DFT results

DFT (PBEsol) gives tetragonal ordered BaHf$_{0.5}$Zr$_{0.5}$O$_3$ (#123) a density of 7.315 g cm⁻³, a mean distance to the closest neighbouring atom of 2.256 Å, an a of 4.173 Å, a unit cell dimension c of 8.348 Å and an average distance from the Ba site to its 12 nearest neighbors of 2.951 Å.
MACE-MPA-0 (machine-learned potential) gives monoclinic Mn$_3$V$_3$Si$_2$ (#6) a bulk modulus K of 193 GPa.
DFT (PBEsol) gives tetragonal NaCdO$_2$ (#123) an a of 3.286 Å, a unit cell dimension c of 4.485 Å, a density of 5.738 g cm⁻³ and a mean distance to the closest neighbouring atom of 2.243 Å.
PET-MAD-S 1.6 (machine-learned potential) predicts that In3AlN4 (Pm) (-2.25% uniaxial strain along [010], other dimensions held) has a strain energy per atom of 5.777 meV per atom and a tension-positive uniaxial stress of -5.889 GPa.